Formula; Symmetry; System; Method; Remark; Surface energy γ [J m⁻²]
Al2Cu; C2/m; (001) surface plane, 9.0 Å film; PBEsol; doubtful: it includes the strain energy of another functional's geometry; 0.89